{"formula": "NiZnSb(100) slab", "sg": "F-43m, cubic", "case": "no spin", "xc": "r²SCAN", "vacuum work function [eV]": 4.33}
{"formula": "Co2GaAl", "sg": "P4/mmm", "case": "(103) surface", "xc": "r²SCAN", "vacuum work function [eV]": 4.48}
{"formula": "UPt8(411) slab", "sg": "I4/mmm, tetragonal", "xc": "r2SCAN+rVV10", "vacuum work function [eV]": 4.95}
{"formula": "CaTi2N3", "sg": "P-3m1", "case": "(01-12) surface", "xc": "r²SCAN", "vacuum work function [eV]": 2.37}
{"formula": "Hf3Zn4Ga4(001) slab", "sg": "Immm, orthorhombic", "xc": "r²SCAN", "vacuum work function [eV]": 4.46}
{"formula": "SrPd3O4", "sg": "Pm-3n", "case": "(100) surface", "xc": "r²SCAN", "vacuum work function [eV]": 3.35}
{"formula": "Ti6Ga2O(10-11) slab", "sg": "P-3m1, trigonal", "xc": "r²SCAN", "vacuum work function [eV]": 3.90}
{"formula": "Gd2Tl3Sn3(112) slab", "sg": "Pmmm, orthorhombic", "xc": "r²SCAN", "vacuum work function [eV]": 3.80}
{"formula": "Fe5Pt4(110) slab", "sg": "I4/mmm, tetragonal", "xc": "r²SCAN", "vacuum work function [eV]": 4.75}
{"formula": "BaIrAs(110) slab", "sg": "P213, cubic", "xc": "r2SCAN+rVV10", "vacuum work function [eV]": 2.22}
{"formula": "BaRh2B2(001) slab", "sg": "I4/mmm, tetragonal", "xc": "r²SCAN", "vacuum work function [eV]": 2.10}
{"formula": "SrPt2As2", "sg": "P21/c", "case": "(30-2) surface", "xc": "r2SCAN+rVV10", "vacuum work function [eV]": 3.92}
{"formula": "LaRhIn2(130) slab", "sg": "Cmcm, orthorhombic", "xc": "r²SCAN", "vacuum work function [eV]": 3.85}
{"formula": "Ti2WSi2(211) slab", "sg": "P4/mbm, tetragonal", "xc": "r²SCAN", "vacuum work function [eV]": 4.36}
{"formula": "ThReB4", "sg": "Cmmm", "case": "(131) surface", "xc": "r2SCAN+rVV10", "vacuum work function [eV]": 3.88}
{"formula": "Ti3Ge(110) slab", "sg": "I-4, tetragonal", "xc": "r²SCAN", "vacuum work function [eV]": 3.68}
{"formula": "YPdAu", "sg": "Cmcm", "case": "(130) surface", "xc": "r²SCAN", "vacuum work function [eV]": 3.69}
{"formula": "Ba3Zn2Ga(010) slab", "sg": "C2/c, monoclinic", "xc": "r²SCAN", "vacuum work function [eV]": 1.88}
{"formula": "Ba2AlGe2(11-1) slab", "sg": "C2/m, monoclinic", "xc": "r²SCAN", "vacuum work function [eV]": 1.91}
{"formula": "Co5Ir4(211) slab", "sg": "I4/mmm, tetragonal", "xc": "r²SCAN", "vacuum work function [eV]": 4.84}
{"formula": "MgCu2-type SrAl2(211) slab", "xc": "r²SCAN", "vacuum work function [eV]": 3.26}
{"formula": "A15 Nb3Ge(111) slab", "sg": "Pm-3n, cubic", "xc": "r²SCAN", "vacuum work function [eV]": 3.78}
{"formula": "Fe2Co13(010) slab", "sg": "C2/m, monoclinic", "xc": "r²SCAN", "vacuum work function [eV]": 4.88}
{"formula": "Ni2HfGa", "sg": "Fm-3m", "case": "(110) surface, no spin", "xc": "r2SCAN+rVV10", "vacuum work function [eV]": 4.20}